Calculated properties

We ran PET-OMAD-S (machine-learned potential) on LuScB$_2$O$_6$ (space group R-3) and found that its polycrystalline shear modulus in the Voigt-Reuss-Hill approximation is 49.93 GPa, its aggregate Young's modulus Y (VRH) is 133.1 GPa, its highest Γ-point phonon frequency of the simulation cell is 1199 cm-1, its LuBO$_3$–ScBO$_3$ mixing energy (R-3c endmembers as reference) is -2.154 meV per atom, its Poisson's ratio (Voigt–Reuss–Hill average) is 0.333 and its longitudinal sound speed in the polycrystalline material is 6.176 km/s.
When InGaPAs (space group R3m) (-1.5% biaxial strain parallel to (0001)) is calculated with DFT-HSE06, the lattice strain Δd/d$_0$ of the (0001) planes is 0.762 %.
We ran DFT-HSE06 on CdAlSbSe (space group R3m) (-3% biaxial strain parallel to (0001)) and found that its calculated band-gap energy is 1.1 eV.
We ran DFT-HSE06 on ZnCu$_2$Cl$_4$ (space group I-42m) (at 16 gigapascals) and found that its calculated minimum direct band gap is 3.442 eV.